## orthorhombic Ge$_4$Se$_9$ [Pca2$_1$, no. 29]
r2SCAN+rVV10 results
shortest contact between layers: 3.38 Å

## monoclinic Mo$_2$TaTe$_6$ [C2/m, no. 12]
r2SCAN+rVV10 results
shortest contact between layers: 3.89 Å

## hexagonal Ta$_6$O$_{19}$Te$_2$ [P6$_3$/m, no. 176]
r2SCAN+rVV10 results
shortest contact between layers: 2.67 Å

## CaLaCo [C2/m]
r2SCAN+rVV10 results
shortest contact between layers: 3.99 Å

## Cu2O(SeO3)2 [Pba2]
r2SCAN+rVV10 results
shortest contact between layers: 2.70 Å

## trigonal PtS$_2$O$_6$F$_2$ [P$\bar{3}$, no. 147]
r2SCAN+rVV10 results
shortest contact between layers: 2.93 Å